CaI2 (R-3m) | LDA | computed band gap: 3.04 eV; vs measured: CaI2 (P-3m1): band gap = 6.0 eV
InGaSe2 (P3m1), under an applied pressure of 2 GPa | HSE06+D3 (remark: without LO-TO splitting) | highest zone-center phonon frequency: 281 cm-1
K2ThCu2S4 (C2/m), +0.5% equibiaxial strain in (100) | r²SCAN | volume: 23.3 Å³/atom
RbIn2ClBr2 (I4/mmm) | GW (G0W0 from r²SCAN) | computed smallest direct gap: 3.144 eV
Ni2Cu2Al (I4/mmm), -2% equibiaxial strain in (001) | r²SCAN | strain normal to the (001) plane: 3.946 %
TiPdIrAu (I-4m2) | GGA-PBEsol | formation energy: -0.48 eV/atom
rocksalt magnesium selenide (Fm-3m), uniaxial [111] strain of -2% | EV93 | computed band gap: 1.97 eV; vs measured: unstrained MgSe (zinc blende, F-43m): band gap = 4.05 eV (300 K)
Hf2PdSb3 (P-4m2) | vdW-DF3-opt2 | volume: 21.9 Å³/atom
ZrTiAg (I4mm), +2% uniaxial strain along [100], other dimensions held | GGA-PBEsol (remark: without LO-TO splitting) | highest zone-center phonon frequency: 243 cm-1
Li2BaSrAs2 (P-3m1) | SevenNet-l3i5 (machine-learned potential) | shear modulus (Hill average): 22.65 GPa | Young's modulus (Hill average): 56.30 GPa | elastic constant C11: 72.82 GPa | elastic constant C12: 17.47 GPa | elastic constant C13: 25.77 GPa | elastic constant C33: 48.07 GPa
H4PbNCl3 (R3) | r²SCAN | lattice constant a: 7.530 Å | lattice constant c: 10.76 Å | density: 3.126 g/cm³ | mean distance to the nearest neighbour: 1.640 Å | shortest distance from N to its first shell of neighbours: 1.023 Å | longest distance from N to its first shell of neighbours: 1.032 Å
VSn2S6 (R-3) | r²SCAN+D3(BJ) | formation energy: -0.67 eV/atom